{"formula": "(0001) face of alpha-quartz SiO₂ bearing 9.7 fluorine atoms per square nanometer", "case": "etch step (*O)2SiF2 + H2O(g) → (*O)SiF2(OH) + *OH (H2O breaking the Si-O back bond), simulation cell of 1.44 nm²", "xc": "transition-state theory on HSE06-D3(BJ)//r2SCAN+rVV10 with a ωB97M-V cluster correction", "remark": "r2SCAN+rVV10 missed its lab check on barriers; a higher saddle may lie on the way", "log10 of the forward rate per vacant site (s⁻¹) from the gas at a reactant partial pressure of 1 Torr and 25 °C": -13.5, "log10 of the forward rate per vacant site (s⁻¹) from the gas at a reactant partial pressure of 1 Torr and 250 °C": -6.9, "log10 of the forward rate per vacant site (s⁻¹) from the gas at a reactant partial pressure of 1 Torr and 600 °C": -3.3, "base-10 logarithm of the first-order rate constant in s⁻¹ for reaction of the adsorbed reactant at 25 °C": -8.4, "base-10 logarithm of the first-order rate constant in s⁻¹ for reaction of the adsorbed reactant at 250 °C": 0.0, "base-10 logarithm of the first-order rate constant in s⁻¹ for reaction of the adsorbed reactant at 600 °C": 4.4}
{"formula": "Si(111) with a monolayer of H (one on each outermost Si atom)", "case": "etch step (*Si)GeBr3 + HCl(g) → *SiH + GeBr3Cl(g) (HCl breaking the last Ge-Si back bond), simulation cell of 1.15 nm²", "xc": "transition-state theory on rev-vdW-DF2//r2SCAN+rVV10", "remark": "r2SCAN+rVV10 missed its lab check on barriers", "log10 of the forward rate per vacant site (s⁻¹) from the gas at a reactant partial pressure of 1 Torr and 25 °C": -31.3, "log10 of the forward rate per vacant site (s⁻¹) from the gas at a reactant partial pressure of 1 Torr and 250 °C": -16.7, "log10 of the forward rate per vacant site (s⁻¹) from the gas at a reactant partial pressure of 1 Torr and 600 °C": -8.7, "base-10 logarithm of the first-order rate constant in s⁻¹ for reaction of the adsorbed reactant at 25 °C": -26.1, "base-10 logarithm of the first-order rate constant in s⁻¹ for reaction of the adsorbed reactant at 250 °C": -10.0}